r²SCAN, with independent particles run on TiTa4W4Sn (R3m, no. 160) finished: extinction coefficient κ of the film at a wavelength of 248 nm = 3.13, index of refraction of the film at 248 nm = 2.77
r²SCAN+D4, with independent particles run on VW2B3 (Cmcm, no. 63) finished: extinction coefficient κ of the film at a wavelength of 248 nm = 2.40, index of refraction of the film at 248 nm = 2.78
r²SCAN with the gap of HSE06, with independent particles run on Cu4Si2SeS5 (Cm, no. 8) finished: extinction coefficient κ of the film at a wavelength of 248 nm = 1.58, index of refraction of the film at 248 nm = 2.84
r²SCAN with the gap of HSE06, with independent particles run on AgCdAlTeSe2 (C2221, no. 20) finished: extinction coefficient κ of the film at a wavelength of 248 nm = 1.46, index of refraction of the film at 248 nm = 2.85
r²SCAN with the gap of HSE06, with independent particles run on Li5AgIn4Al2Te12 (I-4, no. 82) finished: extinction coefficient κ of the film at a wavelength of 248 nm = 1.56, index of refraction of the film at 248 nm = 2.80
r²SCAN, with independent particles run on ordered Ga0.5Al0.5O (R-3m, no. 166) finished: extinction coefficient κ of the film at a wavelength of 248 nm = 0.87, index of refraction of the film at 248 nm = 1.50
r²SCAN with the gap of HSE06, with independent particles run on Bi6O6TeBr4 (Amm2, no. 38) finished: extinction coefficient κ of the film at a wavelength of 248 nm = 1.49, index of refraction of the film at 248 nm = 3.10
r²SCAN+rVV10 with the gap of HSE06, with independent particles run on InAlP2 (I-42d) finished: extinction coefficient κ of the film at a wavelength of 248 nm = 2.83, index of refraction of the film at 248 nm = 3.81
r²SCAN+rVV10 with the gap of HSE06, with independent particles run on Bi3SbS6 (R3, no. 146) finished: extinction coefficient κ of the film at a wavelength of 248 nm = 2.56, index of refraction of the film at 248 nm = 2.04
r²SCAN, with independent particles run on Zr7Al6C11 (R-3m, no. 166) finished: extinction coefficient κ of the film at a wavelength of 248 nm = 1.62, index of refraction of the film at 248 nm = 2.76
r²SCAN with the gap of HSE06, with independent particles run on Sr4Ca5MgTe10 (R-3m, no. 166) finished: extinction coefficient κ of the film at a wavelength of 248 nm = 1.61, index of refraction of the film at 248 nm = 2.82
r²SCAN with the gap of HSE06, with independent particles run on Mg2GeTe4 (Pnma) finished: extinction coefficient κ of the film at a wavelength of 248 nm = 1.97, index of refraction of the film at 248 nm = 2.78
r²SCAN, with independent particles run on Re3H (R-3c, no. 167) finished: extinction coefficient κ of the film at a wavelength of 248 nm = 3.85, index of refraction of the film at 248 nm = 2.79
r²SCAN with the gap of HSE06, with independent particles run on Ag4Cd4Ga3AlTe6Se6 (P2, no. 3) finished: extinction coefficient κ of the film at a wavelength of 248 nm = 1.65, index of refraction of the film at 248 nm = 2.79
r²SCAN, with independent particles run on YSc2Au6 (Immm, no. 71) finished: extinction coefficient κ of the film at a wavelength of 248 nm = 2.08, index of refraction of the film at 248 nm = 2.39
r²SCAN, with independent particles run on Sc2TiCN2 (I4/mmm, no. 139) finished: extinction coefficient κ of the film at a wavelength of 248 nm = 1.56, index of refraction of the film at 248 nm = 2.53
r²SCAN with the gap of HSE06, with independent particles run on Bi3Ti3O11 (P2/c, no. 13) finished: extinction coefficient κ of the film at a wavelength of 248 nm = 1.27, index of refraction of the film at 248 nm = 3.04
r²SCAN with the gap of HSE06, with independent particles run on Pd2ThS4 (I41/a, no. 88) finished: extinction coefficient κ of the film at a wavelength of 248 nm = 1.61, index of refraction of the film at 248 nm = 2.49
r²SCAN with the gap of HSE06, with independent particles run on Ba2BiAlTe5 (Pnma) finished: extinction coefficient κ of the film at a wavelength of 248 nm = 2.13, index of refraction of the film at 248 nm = 2.65
r²SCAN, with independent particles run on La6Ni6P16S (R3m, no. 160) finished: extinction coefficient κ of the film at a wavelength of 248 nm = 2.24, index of refraction of the film at 248 nm = 2.41
r²SCAN with the gap of HSE06, with independent particles run on CaLaAgS3 (Pnma, no. 62) finished: extinction coefficient κ of the film at a wavelength of 248 nm = 1.44, index of refraction of the film at 248 nm = 2.91
r²SCAN with the gap of HSE06, with independent particles run on BiAuO2 (Pnma, no. 62) finished: extinction coefficient κ of the film at a wavelength of 248 nm = 1.30, index of refraction of the film at 248 nm = 2.73
r²SCAN+U with the gap of HSE06, with independent particles run on Y5Mo2O12 (C2) finished: extinction coefficient κ of the film at a wavelength of 248 nm = 0.49, index of refraction of the film at 248 nm = 2.12
r²SCAN, with independent particles run on InNb2O6 (P42/mnm) finished: extinction coefficient κ of the film at a wavelength of 248 nm = 1.38, index of refraction of the film at 248 nm = 2.71
r²SCAN+rVV10 with the gap of HSE06, with independent particles run on Ca3PbTe4 (Pm-3m) finished: extinction coefficient κ of the film at a wavelength of 248 nm = 2.02, index of refraction of the film at 248 nm = 2.48
r²SCAN, with independent particles run on Re5Al3 (P4/nmm, no. 129) finished: extinction coefficient κ of the film at a wavelength of 248 nm = 3.15, index of refraction of the film at 248 nm = 2.48
r²SCAN with the gap of HSE06, with independent particles run on monoclinic Cu2SiS3 (Cc) finished: extinction coefficient κ of the film at a wavelength of 248 nm = 1.53, index of refraction of the film at 248 nm = 2.88
r²SCAN, with independent particles run on Mg4Ru3OsB16 (Pm, no. 6) finished: extinction coefficient κ of the film at a wavelength of 248 nm = 2.16, index of refraction of the film at 248 nm = 2.59
r²SCAN, with independent particles run on ReRuOsB6 (Pmn21, no. 31) finished: extinction coefficient κ of the film at a wavelength of 248 nm = 2.38, index of refraction of the film at 248 nm = 3.11
r²SCAN with the gap of HSE06, with independent particles run on sulvanite-type copper tantalum selenide (P-43m, no. 215) finished: extinction coefficient κ of the film at a wavelength of 248 nm = 1.46, index of refraction of the film at 248 nm = 2.09
r²SCAN+U with the gap of HSE06, with independent particles run on vanadium dioxide(M1) (P21/c, no. 14) finished: extinction coefficient κ of the film at a wavelength of 248 nm = 1.61, index of refraction of the film at 248 nm = 3.13